We ran HISS on a substitutional fluorine impurity (F_O) in low-density (5.53 g cm⁻³) amorphous InGaZnO4 (O site with Ga–O = 1.83 Å, Zn–O = 1.98, 2.49 Å and In–O = 2.16 Å before defect formation) (remark: a learned potential made the glass; not checked against measurements; one site in one model) and found that its energy change on filling the oxygen vacancy from ½F2 (charge 0 before and +1 after, Fermi level at the conduction band edge, negative if favourable) is -4.49 eV and its energy change on filling the oxygen vacancy from ½F2 (charge +2 before and +1 after, Fermi level at the conduction band edge, negative if favourable) is -6.05 eV.